Computed values

| compound | system | functional | length of the new H-Ge bond in the product [Å] | length of the new Sb-Ge bond in the product [Å] |
|---|---|---|---|---|
| clean Ge(001)-(2×1) apart from the reaction site | reaction SbH2* → SbH* + H* (decomposition of an adsorbed fragment; the group's H moves to a surface Ge atom that is two bonds from its site, and its Sb atom bonds to a surface Ge atom that is two bonds from its site) at the two atoms of one dimer (Ge-SbH2 and Ge-H), A = 2.56 nm² per surface cell | r²SCAN+rVV10 | 1.55 | 2.77 |